Task: estimate the PBEsol ΔSCF on r2SCAN+rVV10 geometries result for a Zr atom (in C4H13N2OZr; bonded to 2 N and O, and to 3 O of the surface) of the adsorbed product of the step O-Zr(NMe2)3* + H2O → O-Zr(NMe2)2(OH)* + HNMe2 (earlier: Zr(NMe2)4 binds at O-H and loses NMe2 as HNMe2) on La$_2$O$_3$(0001) (hexagonal, hydroxylated, 10.0 OH/nm²) (coverage 0.83 per nm²) (remark: its lab check passed, but had no case like this; one of several forms of this termination; the surface is metastable, as it has a lower form; its calibration, in a metal, may not carry over; the product may have lower forms; a little less sure, as it converged slowly; less sure for a transition metal in a compound).
Answer: Zr 3d5/2 binding energy (referenced to the vacuum level of the adsorbate-free surface, calibrated to one measured line) 183.84 eV

Task: estimate the r2SCAN ΔSCF result for interstitial Ir in alpha-Al2O3 [R-3c] (charge +1, atom: Al with 4 O at 1.76 to 1.97 Å and 1 Ir at 2.20 Å, 2.2 Å from the defect) (remark: such values missed their lab check, which had only other elements).
Answer: Al 2p core-level shift (CLS) referenced to the ideal bulk crystal -0.48 eV, initial-state Al 2p binding-energy shift with respect to the pristine crystal 0.02 eV and core-hole screening component of the aluminum 2p XPS chemical shift vs. the defect-free crystal -0.50 eV

Task: estimate the HSE result for Au on Si's site in 3C-SiC [F-43m] (3C polytype, charge -2, spin 1/2, about Cs symmetry, nucleus: C with 3 Si at 1.80 to 1.83 Å and 1 Au at 2.14 Å, 3.47 Å from the atom with the most spin, mean of 2 alike).
Answer: ¹³C isotropic hyperfine parameter a$_{iso}$ 7.73 MHz, ¹³C anisotropic hyperfine parameter b (A∥ = a + 2b) 8.24 MHz, spin-up minus spin-down electron count in the atom's Voronoi cell 0.086 electrons, s contribution to the site's PAW-sphere spin magnetisation 0.003 electrons and p-orbital spin population in the atom's PAW sphere 0.045 electrons

Q: What does PBE0-D3(BJ) give for the gas-phase reaction MoCl4(NCMe)2 + H2 → MoHCl3(NCMe)2 + HCl (NCMe: acetonitrile) (remark: not checked against measurements; oxidative addition wasn't searched)?
A: The entropy of activation at 298 K and 1 bar (elementary step, from separated reactants) is -103 J/(mol K).

Task: estimate the r2SCAN with semicore states result for an O atom (bonded to 1 In and 2 Zn at 1.90 to 2.15 Å) in amorphous oxide of In and Zn in the atomic ratio 1:5 (defect-free, quenched sample 6) (remark: such values missed their lab check; a learned potential made the glass).
Answer: ¹⁷O quadrupolar coupling constant C_Q 4.43 MHz

Q: What does HSE06 on r2SCAN geometries give for an O atom (bonded to 3 Zn; 2.77 Å from the defect) at an O vacancy holding one H (charge -1; as H on metal; the missing O was bonded to 4 Zn; nearest metals Zn at 1.6 Å, Zn at 1.8 Å, Zn at 1.8 Å, Zn at 2.3 Å and Zn at 3.1 Å) in non-crystalline In–Ga–Zn oxide with [In]:[Ga]:[Zn] = 1:3:6 (remark: such values missed their lab check; a learned potential made the glass; metals trap two of the electrons, and in HSE06 such forms are almost never as stable as charge +1)?
A: The ¹⁷O quadrupolar coupling constant C_Q is 3.00 MHz.

Task: estimate the rev-vdW-DF2 result for an ordered monolayer of the phosphonic acid C10H6F17O3P (R-PO(OH)2 → RPO3* + H2, R = 1H,1H,2H,2H-perfluorodecyl) on unmodified silver (111) (3.47 molecules per nm², 1 per cell).
Answer: total number of gauche linkages in the tails 0 per cell, average number of molecule–surface bonds 6 per molecule and mean O_ads–Ag_surf bond length 2.36 Å

Q: What does HSE06-D3//r2SCAN+rVV10 give for AsH3 adsorbed on bare wurtzite ZnO(10-10) (coverage 0.75 per nm², intact) (remark: not checked against measurements)?
A: The adsorption energy (negative if bound) is -0.94 eV.